Simulation summary

- Si(111), with one H on each top Si atom, etch step (*Si)GeH2(OH) → *Si(OH) + GeH2(g) (GeH2 leaving), 1.15 nm² cell: r²SCAN+rVV10 (remark: the saddle covers only part of the step) Si-O distance at the transition state (a bond that the reaction forms) 1.99 Å, scissile Ge–O bond length in the transition structure 1.97 Å, scissile Ge–Si bond length in the transition structure 2.46 Å